Q: What does BLYP+D3 give for Al$_2$Se$_2$ClBr in Cm, #8?
A: The volume is 29 Å³ per atom.

Q: What does PET-OMat-S (machine-learned potential) give for LiHfIrSn in F-43m, #216?
A: The volume is 17 Å³ per atom.